Computed values

Brittle cleavage along a (111) sheet of Ni solutes occupying Rh lattice sites in Rh (space group Fm-3m, No. 225) (4.0 Ni per nm² or 1 per 4 primitive cells of the plane, neutral cell, cut between atomic planes 2.19 Å apart) was studied in PBEsol on rescaled r2SCAN geometries (remark: not checked against measurements; may be of another magnetic state), where its change in the rigid work of separation per Ni atom (from the pure crystal's) equals -0.10 eV, its peak traction (in rigid separation, estimated at r2SCAN's peak opening) equals 36.7 GPa and its relative change in the peak traction (from the pure crystal's, estimated at r2SCAN's peak opening) equals -2.9 %.